First-principles data

Calculations on interstitial Ag (Ag_i) in GaAlSb2 (P-4m2) (ordered alloy) with r2SCAN+rVV10 with HSE06 band edges (remark: a lower state may be missing; the guest may have taken a host atom's site) yield a lower limit of the stable charge states of -1 e.
With HSE06, we obtain for interstitial B (B_i) in InAl3As4 (P-43m) (ordered alloy) (remark: a lower state may be missing; a further charge may be stable; this method missed its lab check) a lower limit of the stable charge states of -1 e.
Calculations on a Cd substitutional on In (Cd_In) in wurtzite indium nitride with DD-RSH-CAM (remark: a charge may not be stable; a further charge may be stable; this method missed its lab check) yield a lower limit of the stable charge states of -1 e.
Calculations on a Ga substitutional on Sb (Ga_Sb) in BiSbTe3 (P2/m) (ordered alloy) with HSE06 (remark: a further charge may be stable; a charge may not be stable; a lower state may be missing; this method missed its lab check) yield a lower limit of the stable charge states of -2 e.
With DD-RSH-CAM, we obtain for a vanadium substitutional on Nb in ferroelectric lithium niobate (remark: a further charge may be stable; this method missed its lab check) a lower limit of the stable charge states of -3 e.
With r2SCAN with HSE06 band edges, we obtain for a Nb substitutional on Al (Nb_Al) in luzonite Ga3AlAs4 (ordered alloy) a lower limit of the stable charge states of 0.00 e.
Calculations on interstitial Mn (Mn_i) in HZO (P-1) (ordered alloy) with HSE06 (remark: a lower state may be missing; this method missed its lab check) yield a lower limit of the stable charge states of -1 e.
With HSE06, we obtain for a Ca substitutional on In (Ca_In) in InAl3P4 (P-43m) (ordered alloy) (remark: a lower state may be missing; a further charge may be stable; not checked against measurements) a lower limit of the stable charge states of -1 e.